First-principles data

- (110)-oriented Al1 Cu2 Pd1 surface [F$\bar{4}$3m, No. 216], 6.3 Å film: TM vacuum work function 4.82 eV
- (101)-oriented Cu4 Ge4 Ta5 surface [I4/m, No. 87], 6.9 Å film: HSE12s vacuum work function 4.29 eV